| Compound | Symmetry | Functional | Real relative permittivity (n² − k²) at 633 nm | Imaginary part of the dielectric function at 633 nm |
|---|---|---|---|---|
| Zr₃PdZn₂ | P4mm | r²SCAN | 5.2 | 23 |